Calculated properties

| Compound | Case | Method | Remark | Final-state partial charge on O from Bader analysis, including the charge of the core hole [e] | Adsorbate's uptake of Bader electrons in response to core ionisation (overstates the charge transfer) |
|---|---|---|---|---|---|
| pristine (101) facet of anatase TiO2 | O atom (bonded to H and O; donating an H bond to O) of intact adsorbed H2O2, surface concentration Γ = 0.86 nm⁻² | r2SCAN on r2SCAN+rVV10 geometries | less sure, as electrons probably drifted into a level that the hole pulls down | -0.34 | 0.29 |